Crystal & Space group & System & Functional & Remark & Result \\
\hline
Hf-O bond scission in HfF$_3$-OSi(OH)$_3$ (Hf silicate cluster model) by aqueous HF in the presence of H$_3$O⁺ & - & 3 additional explicit water molecules, 1 M pre-associated etchant, alternative to the lowest pathway found, incoming group binds to the metal first & ωB97M-V/SMD//B3LYP-D4 & this method missed its lab check; the metal has fewer neighbors than in many solids, so may react far more easily than its film; the metal may hold too few waters; ωB97M-V's barriers on metals are below measured ones; forms with a further bridge, which can be much lower, were left out & activation free energy at 25 °C (largest rise from the reactants or any earlier minimum) 30.6 kJ/mol \\
aqueous cleavage of the Ge-Ge bond of Ge(OH)2-Ge on an edge of a ten-atom cage cut from germanium and capped with H, as on a (100) face (a cluster model of germanium) by OH⁻ & - & 3 additional explicit water molecules, 1 M etchant, associative mechanism & r2SCAN-D4/SMD//B3LYP-D4 & this method missed its lab check & ΔG(separated reactants → reactant complex) at 25 °C -2.2 kJ/mol; activation free energy from the separated reactants to the first transition state (Ge–O bond formation) at 25 °C 32.0 kJ/mol; Gibbs free energy of the first intermediate (adduct) relative to the separated reactants at 25 °C 26.3 kJ/mol; free energy of the second transition state (Ge–Ge bond breaking) with respect to the isolated reactants at 25 °C 50.1 kJ/mol; Gibbs free energy of the second intermediate (bond cleaved, new group on the central atom) relative to the separated reactants at 25 °C 24.3 kJ/mol; Gibbs free energy change at 25 °C from the isolated reactants to the third transition state (transfer of hydrogen) 58.5 kJ/mol \\
ferroelectric orthorhombic hafnium oxide & - & nitrogen-carbon pair (NO–CO), charge state +3, 3-fold coordinated O site, C1 symmetry & PBEsol at r2SCAN's lattice & the structure may be metastable in r2SCAN & C-N bond distance at the defect site 1.285 angstrom \\
bimolecular gas-phase exchange BBr$_3$ + GeH$_4$ → BHBr$_2$ + GeH$_3$Br & - & - & CCSD(T)//ωB97X-D3(BJ) & not checked against measurements & 298 K reaction enthalpy -8.6 kJ/mol \\
bare WC(0001), ending in W & - & ordered monolayer of the amine C4H11N (R-NH2 → RNH2*, R = butyl), packing density 3.9 molecules/nm², 2 per supercell & rev-vdW-DF2 & this kind of calculation missed its lab check; such tilts were far too large & average angle between the molecular tails and the surface normal 47.5 degrees \\
B ingress at the Si-terminated (021) face of ZrSi$_2$ & - & lattice parameters c < a < b, B coverage 1.6 nm⁻², from the lowest-energy surface site to the lowest-energy site no deeper than 2.58 Å & rev-vdW-DF2 + harmonic transition-state theory & not checked against measurements; the saddle leads to a state with a displaced host atom & decimal logarithm of the rate constant k in reciprocal seconds at 200 °C -0.3; decimal logarithm of the rate constant k in reciprocal seconds at 300 °C 2.1; decimal logarithm of the rate constant k in reciprocal seconds at 400 °C 3.8 \\
rutile germanium dioxide & P4$_2$/mnm, #136 & arsenic-arsenic pair (AsGe–AsGe), net charge 0 e & r2SCAN & - & avg. Bader charge (2 Ge sites, 4.4 Å from defect center) 2.58 e \\
reaction Ni(tmeda)Cl2* → Ni(tmeda)Cl* + Cl* on Al/Ni-terminated NiAl(110) precovered with 3.0 CH3CH(CH2)CH3 per nm² & - & 1.64 nm² cell, tmeda: tetramethylethylenediamine & harmonic transition-state theory on optB88-vdW//rev-vdW-DF2 & the same calculation in rev-vdW-DF2 missed its lab check on clean surfaces' barriers; the barrier may be far too high, as the path may not begin at the reactant's lowest pose; may be too fast, as any rise to the separated fragments isn't counted & log10 of the forward rate coefficient in s⁻¹ at 200 °C 6.2; log10 of the forward rate coefficient in s⁻¹ at 300 °C 7.3; log10 of the forward rate coefficient in s⁻¹ at 400 °C 8.0 \\
3L GaSe (stacking sequence AbbA CaaC AccA, from the bottom) & - & stacking written from the bottom layer up, anion sites capitalized & optB86b-vdW & not checked against measurements; sensitive to the choice of valence shells & interlayer binding energy per interface 18.63 meV Å⁻² \\
hexagonal La2O3 & P-3m1 & Hf on La's site next to a vacancy of La, charge -2, on the O site with 4 La at 2.37 to 2.45 Å & r2SCAN & such values missed their lab check, which had only other elements & La 3d initial-state CLS (binding-energy scale, perfect-crystal reference) of one atom at a distance of 2.3 Å from the defect centre -0.22 eV; La 3d initial-state CLS (binding-energy scale, perfect-crystal reference) of one atom at a distance of 3.1 Å from the defect centre -0.30 eV; La 3d initial-state CLS (binding-energy scale, perfect-crystal reference) of one atom at a distance of 3.6 Å from the defect centre -0.20 eV; La 3d initial-state CLS (binding-energy scale, perfect-crystal reference) of one atom at a distance of 4.7 Å from the defect centre -0.24 eV; La 3d initial-state CLS (binding-energy scale, perfect-crystal reference) of one atom at a distance of 5.2 Å from the defect centre -0.49 eV; La 3d initial-state CLS (binding-energy scale, perfect-crystal reference) of one atom at a distance of 5.5 Å from the defect centre -0.44 eV \\
polar Pca2₁ ZrO$_2$ containing La on 6.25% of cation sites together with compensating O-site vacancies on 1.56% of O sites & - & film orientation (111), biaxial strain -1%, one Zr$_{30}$La$_2$O$_{63}$ SQS, switching path: uniform, polar ↔ spacer layer swap & LDA & not checked against measurements & polarization reversal barrier 30.5 meV per formula unit; energy of the switched state relative to the initial state, with the dopant sites unchanged 28.2 meV per formula unit; spontaneous polarization P$_s$ (half the switched charge along c) 47.1 μC cm⁻² \\
initially bare Ag(111), after adsorbing 3.5 S per nm² & - & 0.86 nm² cell & r2SCAN+rVV10 & from a provisional projection & average ICOHP(S–Ag) (added S at fcc site, bound to 3 Ag) -1.99 eV; average S-Ag bond order (ICOBI) for added S at an fcc hollow site bonded to 3 Ag 0.35 \\
4H-silicon carbide & - & oxygen-silicon pair (O$_{i}$–Si$_{C}$), at the k site of C, total magnetic moment 1 μ_B for q = +1 and 0 μ_B for q = 0 & r2SCAN & one charge is never the lowest (negative U); the carrier changes its orbital on the way; from an extrapolated curve; such barriers missed their lab check, and real ones can be far lower & classical hole capture barrier at charge 0 from the configuration coordinate diagram 0.01 eV \\
alpha-alumina & - & zinc-yttrium pair (ZnAl–YAl), charge +2, spin 3/2, about C1 symmetry, nucleus: Y with 8 O at 2.07 to 3.02 Å, part of the defect, 3.04 Å from the atom with the most spin & HSE06 & the ground state is unsure; the isotropic part lacks core polarization & smallest-magnitude principal component of A(⁸⁹Y) -3.52 MHz; intermediate-magnitude principal value of the ⁸⁹Y hyperfine tensor -4.50 MHz; ⁸⁹Y HFC principal value (largest in magnitude) -6.92 MHz \\
amorphous In-Ga-Zn oxide (In:Ga:Zn = 1:1:2) & - & O atom (bonded to 1 In, 1 Ga and 1 Zn; 3.41 Å from the defect) at an O vacancy holding two H (charge +2; as one H on metal and a hydroxyl; the missing O was bonded to 1 Ga and 2 Zn; nearest metals Ga at 1.9 Å, Zn at 2.0 Å, Zn at 2.5 Å, Ga at 3.3 Å and Zn at 3.4 Å) & r2SCAN & such values missed their lab check; a learned potential made the glass; the sign means little, as η is near 1 & C_Q(¹⁷O) 4.57 MHz; quadrupole asymmetry parameter η 0.98 \\
solution-phase hydrolysis, assisted by acetic acid, of the Si-N bond of Si(NH$_2$)$_3$-N(SiH$_3$)$_2$ as a cluster model of silicon nitride & - & 3 additional explicit water molecules, 1 M etchant, associative mechanism & ωB97M-V/SMD//B3LYP-D4 & this method missed its lab check; probably overstates the barrier, as another protonated group would leave first; ωB97M-V's Si-N barriers are far below those from measured etch rates & overall free-energy barrier ΔG‡ (25 °C, largest climb from the reactants or any earlier minimum, even an off-pathway one) 60.6 kJ/mol; base-10 logarithm of the per-bond Eyring rate in s⁻¹ at 25 °C and an etchant concentration of 1 mol L⁻¹ 2.2 \\
CdTe (F-43m) with Sb replacing 6.25% of the Te atoms (9.0×10²⁰ cm⁻³) & - & periodic dopant array, charge state q = 0, cell fixed to the undoped r2SCAN+rVV10 lattice, no SOC & LAK on r2SCAN geometries & not checked against measurements & energy difference between the valence band edge and the Fermi level (E$_v$ − E$_F$) 0.147 eV; E$_{CBM}$ − E$_F$ 1.428 eV \\
fully passivated Si(100)-2×1 with one NH$_2$ on each dimer atom along one side of the row and one H on each along the other & - & gain peak (mostly the antisymmetric N-H stretch of NH2 bonded to Si) in the infrared difference spectrum (after less before, reacting groups only, field normal to the surface, 20 cm-1 line width) of the step N-H* + HfCl4 → N-HfCl3* + HCl, slab model with a cell area of 1.2 nm² & r2SCAN+rVV10 & not checked against measurements; the product may have lower forms & ΔI$_{IR}$ gained per cell (equal-height single line) 2.0 km/mol \\
interstitial Si near the interface of SiO2 on Si(001) (model 3) & - & 5.4 Å into Si, measured from interface 1, 4 Si bonds (q = +2), 4 Si bonds (q = -1) & HSE06 & one site in one model; shallow levels aren't counted; the defect moves or rebonds away from this site; its depth differs with its charge & stable charge state at the Si VBM 2 e; stable charge state at the Si CBM 0.00 e \\
parallel CdI$_2$-type ZnCl$_2$-on-PtS$_2$ bilayer, AbC AbC stacked & - & stacking notation starts at the bottom, capitals mark anions, common in-plane lattice imposed on the layers & r2SCAN+rVV10 & not checked against measurements & interlayer separation measured between the facing planes of atoms 3.083 angstrom; potential step (top vacuum minus bottom vacuum) 184.5 mV; rigid-layer breathing mode frequency 31.3 cm^-1; net electron gain of the top layer from the bottom layer -4.93 ×10¹² cm⁻² \\
monoclinic ZrO2 & P21/c & Cl on O's site next to Sc on Zr's site, charge -1, spin 1/2, on the O site with 3 Zr at a mean 2.09 Å, about C1 symmetry, nucleus: Zr with 7 O at 2.07 to 2.28 Å, 3.14 Å from the atom with the most spin & HSE06 & - & net unpaired spin inside the atomic Voronoi polyhedron 0.175 electrons; s-projected spin magnetization within the atom's PAW sphere 0.014 electrons; p-projected spin magnetization within the atom's PAW sphere 0.001 electrons; d-orbital spin population in the atom's PAW sphere 0.122 electrons; f-projected spin magnetization within the atom's PAW sphere 0.001 electrons \\
OH-functionalized amorphous Ta$_2$O$_5$ at 4.7 OH/nm² & - & etch step *Ta + *OH + HCl(g) + H2O(g) → *Ta-Cl + H2O(g) + H2O(g) (HCl turning OH into H2O, with H2O as the proton's relay), initial-state d(Ta–O) = 1.90, 1.90, 1.90, 2.04, 2.09, 2.10 Å, 1.27 nm² surface cell & RPBE//r2SCAN+rVV10 & not checked against measurements; a better way to the gas may need less; one patch of a glass that a learned potential made; the surface is metastable, as it has a lower form & desorption energy E$_{des}$ of both gas-phase products 0.86 eV \\
(101)-oriented alpha-cristobalite SiO$_2$ with 4.9 Q3 Si-OH surface sites per nm² & - & band of the Si-O stretch of OH bonded to Hf and Si (mixed with the bend of OH bonded to Si; motion of the slab's own bonds; one mode per cell) at the reacting site after the step O-HfCl3* + Me2NNH2 → O-HfCl2(NHNMe2)* + HCl (earlier: HfCl4 binds at O-H and loses Cl as HCl), slab model with a cell area of 1.6 nm² & rev-vdW-DF2 & such values missed their lab check in r2SCAN+rVV10; the product may have lower forms & ν̃_harm 826 cm^-1 \\
partially F-terminated AlN(0001) (three F to every four top Al atoms) & - & C atom (bonded to 2 H, O and C) of intact adsorbed EtOH, adsorbed at a surface density of 1.00 × 10¹⁴ per cm² & r2SCAN ΔSCF on r2SCAN+rVV10 geometries & its lab check passed, but had no case like this; the slab has an unscreened polarization field; the slab's own field lowers the top's lines by roughly 0.55 eV against the substrate's; a bond of the surface opens & C 1s BE (vs. E$_{vac}$ of the adsorbate-free surface, one-point calibration to experiment) 292.63 eV \\
GaAs & F-43m & ordered alloy with Mn on 1 of 8 Ga sites, neutral Ga7MnAs8 cell of symmetry F-43m, in tension along [111], other stresses relaxed & r2SCAN & - & total magnetization per 16-atom cell under 12.5% tensile strain 4.05 μ_B; total magnetization per 16-atom cell under 15% tensile strain 4.07 μ_B; total magnetization per 16-atom cell under 16.6% tensile strain 4.09 μ_B; total magnetization per 16-atom cell under 17.5% tensile strain 4.09 μ_B; total magnetization per 16-atom cell under 18.8% tensile strain 4.11 μ_B; total magnetization per 16-atom cell under 20% tensile strain 4.47 μ_B \\
MoF3 adsorbed on Si-terminated Mo3Si(110) precovered with 17.7 Si per nm² & - & 1.35 nm² cell & optB88-vdW//rev-vdW-DF2 & the same calculation in rev-vdW-DF2 missed its lab check on clean surfaces; an adsorbed state may be short-lived; the search may have missed a lower arrangement of the layer & adsorption energy (negative values indicate binding) -2.98 eV; change in adsorption energy relative to the clean surface (positive = weaker binding) 0.74 eV \\
Ca/Zr co-substituted wurtzite GaN with cation-site fractions of 16.7% Ca and 16.7% Zr & - & (0001) film, -2% epitaxial strain, one Ga$_{32}$Ca$_8$Zr$_8$N$_{48}$ SQS supercell, single-domain state & LDA & not checked against measurements & elastic stiffness coefficient c11 (Voigt notation) 250 GPa; elastic stiffness coefficient c12 (Voigt notation) 135 GPa; elastic stiffness coefficient c13 (Voigt notation) 125 GPa; elastic stiffness coefficient c33 (Voigt notation) 260 GPa; elastic stiffness coefficient c44 (Voigt notation) 52 GPa \\
clean InSb (110) & - & reaction In(CH3)3(g) → In(CH3)2* + CH3* (dissociative adsorption; In(CH3)2 goes to the Sb atom and CH3 to the In atom) at two bonded surface atoms (bare In and bare Sb), 1.80 nm² simulation cell & r2SCAN+rVV10 & - & new In-Sb bond length in the product 2.80 angstrom; new C-In bond length in the product 2.18 angstrom \\
gaseous NiMe2(cod) & - & name: (1,5-cyclooctadiene)dimethylnickel & ωB97M-V without VV10//ωB97X-D3(BJ) & not checked against measurements & isotropic static electronic polarizability 22.0 Å^3 \\
amorphous In-Ga-O with In:Ga = 2:1 & - & O atom (bonded to 3 In and 1 Ga at 1.85 to 2.38 Å), sample 7, generated by quenching, no defect introduced & r2SCAN with semicore states & such values missed their lab check; a learned potential made the glass & C_Q(¹⁷O) 3.17 MHz \\
SiH$_3$CH$_3$* → SiH$_2$CH$_3$* + H* over Si-terminated tetragonal MoSi$_2$(112) in the presence of 2.4 (CH$_3$)$_3$CN per nm² & - & periodic surface cell of 1.65 square nanometres & harmonic transition-state theory on RPBE//rev-vdW-DF2 & - & log10 k$_b$ (s⁻¹ per site, unit coverages) at 300 °C -3.3; log10 of the reactive uptake coefficient at 300 °C, excluding site blocking by the layer -21.5 \\
SiO$_2$ film on Si$_3$N$_4$ & - & N atom (bonded to 3 Si at 1.72 to 1.79 Å; 3.2 Å from the defect's centre; 0.9 Å into the amorphous SiO2 from the interface) at an N vacancy with added Cl (charge +2; 1.9 Å into the amorphous SiO2 from the interface) in a stack & PBEsol ΔSCF on HSE06 geometries & atoms' shifts narrowly missed their lab check; one small model of the interface; atoms move off their sites & defect-induced shift in the N 1s binding energy of the same atom 1.75 eV; initial-state component of the N 1s CLS vs. the same atom in the defect-free cell 1.85 eV; core-hole screening contribution to the N 1s shift with respect to the same atom in the absence of the defect -0.10 eV \\